Calculated properties

## InGaAlAs3 in Imm2
MACE-MPA-0 (machine-learned potential) results
enthalpy of formation: -0.3 eV per atom

## ordered Mg0.5Hg0.5Te in P-4m2
PET-OMat-S (machine-learned potential) results
alloy formation enthalpy from the F-43m parent compounds MgTe and HgTe: 9.940 meV atom⁻¹

## CoPd (10-10) surface in R-3m, 6.1 Å thick film
GGA-PBEsol results
surface energy: 2.0 J m⁻²

## ordered Ga0.4Al0.6As (100) surface in Imm2, 6.1 Å thick film
PBE0@PBE results
electron affinity χ: 4.4 eV

## InAlO3 (11-20) surface in R3m, 9.8 Å thick film
r²SCAN results
electron affinity χ: 4.2 eV

## In2AlGaAs3Sb in Pmm2, Sn substituting for In, 1 in 8
GGA-PBEsol results
remark: doubtful
substitution energy: 0.8 eV

## hexagonal lanthanum oxysulfide (10-11) surface, 6.2 Å thick film
r²SCAN results
calculated minimum direct band gap: 3.607 eV

## Ru3RhCo2Al6 in P2/m, (100) surface, 18.6 Å film
r²SCAN results
remark: doubtful: it includes the strain energy of another functional's geometry
surface energy: 2.5 J m⁻²